## Ba1 O3 Sr2 (P-3m1)
r²SCAN results
remark: doubtful
hole mass (harmonic mean over directions): 1.161 m_e

## Ag1 Li1 O4 S1 (I-4)
r²SCAN results
remark: doubtful
hole mass (harmonic mean over directions): 7.957 m_e

## CdGa4P4S (R3m)
HLE16 results
hole mass (harmonic mean over directions): 0.336 m_e

## GeSi3 (P-3m1)
GGA-PBEsol results
remark: doubtful: the gap is so narrow that the bands may be inverted
hole mass (harmonic mean over directions): 0.203 m_e

## Zr2SnS5Se (P3m1)
HLE16 results
hole mass (harmonic mean over directions): 0.425 m_e

## Ba2AuO2F (R-3m)
optB86b-vdW results
remark: doubtful
hole mass (harmonic mean over directions): 3.851 m_e

## Li1 Na2 Sb1 (P63/mmc)
r²SCAN results
hole mass (harmonic mean over directions): 0.449 m_e

## MgPbF6 (Fm-3m)
r²SCAN results
remark: doubtful
hole mass (harmonic mean over directions): 2.987 m_e

## Cd8 S3 Se1 Te4 (P3m1)
r²SCAN results
hole mass (harmonic mean over directions): 0.257 m_e

## Cd2 Ge1 N4 Si1 (I-4)
TASK results
hole mass (harmonic mean over directions): 1.068 m_e

## Li4NCl (R-3m), +0.5% biaxial strain in the (0001) plane
GLLB-SC results
remark: doubtful
hole mass (harmonic mean over directions): 1.341 m_e

## Al8 As5 Sb3 (R3m)
GGA-PBEsol results
hole mass (harmonic mean over directions): 0.270 m_e
shear modulus (Hill average): 34.45 GPa
Young's modulus (Hill average): 87.50 GPa
elastic constant C11: 114.8 GPa
elastic constant C12: 39.46 GPa